First-principles data

At the MACE-MPA-0 (machine-learned potential) level, trigonal CoAgNi [P3m1] (-2.25% uniaxial strain along [0001], other dimensions held) shows an E$_{strained}$ − E$_{unstrained}$ of 5.454 meV atom⁻¹ and a σ (uniaxial, tension positive) of -5.967 GPa.
At the MACE-MPA-0 (machine-learned potential) level, orthorhombic Zr$_2$Ni$_2$ZnGe [Amm2] (+1% uniaxial strain along [010]) shows an E$_{strained}$ − E$_{unstrained}$ of 0.773 meV atom⁻¹ and a σ (uniaxial, tension positive) of 1.618 GPa.